low-density a-InGaZnO<sub>4</sub> model with ρ = 5.53 g·cm⁻³, In atom (neighbours O at 2.04, 2.15, 2.22 and 2.35 Å; H at 1.72 Å; nearest metal Ga at 3.29 Å; 1.72 Å from the defect) at interstitial H (charge -1; as H on metal; nearest metals In at 1.7 Å, Zn at 2.7 Å, In at 2.7 Å, Zn at 3.9 Å and Ga at 3.9 Å) | r²SCAN (remark: such values missed their lab check, which had only other elements; a learned potential made the glass; usually not the lowest form at this charge; includes a lasting rearrangement of the glass) | quadrupole coupling C_Q of ¹¹⁵In -486 MHz | field-gradient asymmetry η 0.09